How well do first-principles methods describe Zr3Bi (Pm-3n)?

Superconducting temperature
- calculated, isotropic Eliashberg theory in PBEsol: 12.1 K
- calculated, anisotropic Eliashberg theory in PBEsol: 12.1 K
- lab: 3.4 K (A15)

Band gap
- calculated, r2SCAN+rVV10: 0.00 eV
- calculated, DFT (r2SCAN): 0.00 eV
- lab: 0 eV (A15, a metal, no gap)